Computed values

Ti13Co2 (No. 2) by PBEsol -> density of states within about 0.4 eV of the Fermi level 1.267 states/eV per atom
Ta2Nb2CN3 (No. 8), Bi_Nb (next to 2 C and 4 N), 25% Bi-doped by v2-sregTM -> density of states within about 0.4 eV of the Fermi level 0.345 states/eV per atom
HfNiGe2 (No. 129), neutral Ge_i, 32-atom supercell by HSE06 -> density of states within about 0.4 eV of the Fermi level 0.424 states/eV per atom
Nb2Pt3S6Se4 (P3m1) by optB88-vdW -> density of states within about 0.4 eV of the Fermi level 0.309 states/eV per atom